DFT results

crystal & space group & method & small-sphere absorption in water over the 400–700 nm range [μm²/μm³] & small-sphere absorption in water over the 700–1350 nm range [μm²/μm³] \\
\hline
Ac$_{2}$AgOsO$_{8}$ & P$\bar{1}$, No. 2 & r²SCAN & 17 & 4.2 \\
Zn$_{6}$Ga$_{5}$Al & C2/m, No. 12 & r²SCAN & 4.1 & 2.1 \\